Simulation summary

Q: What does DD-r2SCANH give for trigonal TmCuO2 (No. 156) (remark: 4f levels left out)?
A: The excess of the least direct gap over the band gap by DD-r2SCANH is 0.12 eV.

Q: What does DD-r2SCANH with spin-orbit coupling give for CuBe2GaSe4 (I-42m)?
A: The excess of the least direct gap over the band gap by DD-r2SCANH is 0.16 eV.

Q: What does DD-r2SCANH with spin-orbit coupling give for ternary skutterudite Ge3Ir2S3 (No. 148)?
A: The excess of the least direct gap over the band gap by DD-r2SCANH is 0.28 eV.

Q: What does DD-r2SCANH with spin-orbit coupling give for Ga4Se3S (P63mc)?
A: The excess of the least direct gap over the band gap by DD-r2SCANH is 0.03 eV.

Q: What does DD-r2SCANH with spin-orbit coupling give for CuMgInTe3 (C2221)?
A: The excess of the least direct gap over the band gap by DD-r2SCANH is 0.00 eV.

Task: estimate the DD-r2SCANH with spin-orbit coupling result for monoclinic Ga2Al4O9 (No. 12).
Answer: excess of the least direct gap over the band gap by DD-r2SCANH 0.10 eV

Task: estimate the DD-r2SCANH with spin-orbit coupling result for ordoñezite (zinc antimonate).
Answer: excess of the least direct gap over the band gap by DD-r2SCANH 0.00 eV

Task: estimate the DD-r2SCANH with spin-orbit coupling result for defect chalcopyrite CdAl2Se4 (I-4).
Answer: excess of the least direct gap over the band gap by DD-r2SCANH 0.00 eV